DFT results

r2SCAN meta-GGA run on an extra Rh atom in hydrogenated amorphous silicon carbonitride (SiCN:H) with 21% H, charge +1, mean over cells' lowest sites (remark: the glass is a bond-switching model; the guest binds to a flaw of the glass in some cells) finished: electrons lost by Rh according to Bader charge analysis = -0.10 e, net spin moment = 1 μB